According to r²SCAN, Li2CeSmSe4 (P2/m) has a net moment without the 4f moments of Sm of 0.00 μB per formula unit.

At the r²SCAN level, Sm2EuBeO5 (P2_1/c) shows a net moment without the 4f moments of Sm of 7 μB per formula unit and a magnetisation without the 4f moments of Sm of 0.74 T.

According to r2SCAN+rVV10, SmYbSe3 (Cmcm) has a net moment without the 4f moments of Sm of 0.00 μB per formula unit.